## BP in P63/mmc
GFN1-xTB (tight binding) results
elastic constant C33: 23.46 GPa
elastic constant C44: 2.50 GPa
Poisson's ratio (Hill average): 0.282
measured: BP (F-43m): Poisson's ratio 0.19

## ZrWSn$_2$Se$_4$S$_4$ in C2/m, +1.5% equibiaxial strain in (100)
WC results
remark: doubtful: the average over energy may be far from the value at the Fermi level itself, and can even change the other way
density of states within about 0.4 eV of the Fermi level: 0.431 states/eV per atom

## Gd2O2Se in P-3m1, +1.5% uniaxial strain along [0001]
SevenNet-l3i5+D3(BJ) (machine-learned potential) results
lowest optical phonon at the zone centre (negative if imaginary): 94.43 cm⁻¹

## ScAgC$_2$ in P4/nmm, under 4 GPa pressure
DFT-PBE results
volume: 12.6 Å³/atom

## LiAsF6 in R-3, +3.38% shear strain between [11-20] and [1-100]
GW (G0W0@PBE) results
calculated smallest direct gap: 9.981 eV

## ScCu$_2$GaO$_4$ in P-3m1, -1.5% equibiaxial strain in (0001)
MACE-MPA-0 (machine-learned potential) results
remark: without LO-TO splitting
top optical phonon: 684 cm-1

## ordered Ba$_{0.5}$Sr$_{0.5}$HfO$_3$ in Fm-3m, -3.6% biaxial (001) strain at constant perpendicular cell length
DFT-PBE results
calculated band gap: 3.65 eV

## spinel In$_2$CdSe$_4$
DFT-PBEsol results
density: 5.926 g/cm³
mean distance to the nearest neighbour: 2.674 Å
lattice constant a: 11.38 Å
mean distance from the In site to its 6 nearest neighbours: 2.745 Å
measured: In2CdSe4 (tetragonal pseudocubic, P-42m): density 5.54 g/cm³

## Sc3InGa2N6 in P3m1, -2.4% biaxial strain in the (0001) plane
r2SCAN+rVV10+SOC results
energy relative to the unstrained cell: 21.09 meV/atom
mean in-plane stress, positive in tension: -13.51 GPa

## ordered Ge$_{0.4}$Sn$_{0.6}$ in R-3m
DFT-PBEsol results
density of states within about 0.2 eV of the Fermi level: 0.177 states/eV per atom

## ScLuO3 in R32
DFT (r2SCAN) results
remark: doubtful: it includes the strain energy of another functional's geometry
energy of formation: -3.80 eV/atom

## TiAs in Fm-3m
DFT-PBEsol results
volume: 16.8 Å³/atom

## ordered Ge$_{0.5}$Si$_{0.5}$O$_2$ in P6$_3$
rigid-ion Morse (force field) results
remark: doubtful
volume: 18.9 Å³/atom

## FeNiB$_2$ in I-4m2, +2.4% equibiaxial strain in (100)
PET-OMat-S (machine-learned potential) results
energy relative to the unstrained cell: 11.55 meV/atom
mean in-plane stress, positive in tension: 9.370 GPa

## ordered WNbS$_{0.5}$Se$_{3.5}$ in P3m1
r2SCAN+D3(BJ) results
energy of formation: -0.82 eV/atom

## MgCdHgS3 in P3m1
PET-MAD-S 1.6 (machine-learned potential) results
lowest optical phonon at the zone centre (negative if imaginary): 27.50 cm⁻¹